Calculated properties

We ran r2SCAN+rVV10 on TaIrSn (space group F-43m, no. 216) and found that its formation energy is -0.61 eV/atom.

When WSi2O6 (space group C2/c, no. 15) is calculated with r2SCAN+U (remark: the magnetic order is undecided), the largest atomic moment is 0.91 μB, the magnetisation is 0.21 T and the lead of parallel spins over the best other order is 0.0 meV per magnetic atom.

When the (130) surface of Cs2HgSiTe4 (space group C2) is calculated with r2SCAN+rVV10, the surface energy is 0.22 J/m2.

We ran DFT (r2SCAN) on ZnSc8Hf4Zr2N15 (space group C2/m, no. 12) and found that its formation energy is -1.99 eV/atom.

When SrCaIn4Sb2As2 (space group P21/m) is calculated with HSE06+D3, the formation energy is -0.59 eV/atom.

When Nd2AlTiO5N (space group P21/m) is calculated with hybrid DFT (HSE06) (remark: 4f levels left out), the calculated least direct gap is 3.17 eV.

When AuSe (space group C2/m, no. 12) is calculated with r2SCAN+D4, the formation energy is -0.11 eV/atom. When it is measured, the formation enthalpy is -7.9 kJ/mol (monoclinic, 298 K).

When Be2AlF7 (space group R-3, no. 148) is calculated with DFT (r2SCAN), the shear modulus is 29 GPa and the Young's modulus is 66 GPa.

We ran DFT (r2SCAN) on Ga3GeAs3 (space group R3, no. 146) and found that its net magnetic moment is 0.00 μB/atom.

When SmWO3N (space group P-1, no. 2) is calculated with DFT (r2SCAN), the bulk modulus is 133 GPa.

We ran DFT (r2SCAN) on a (201) slab of MnFeN2 (space group P-4m2, no. 115) and found that its surface energy is 1.48 J/m2.

When SnGeS4 (space group I-42m) is calculated with r2SCAN+rVV10, the net magnetic moment is 0.00 μB/atom.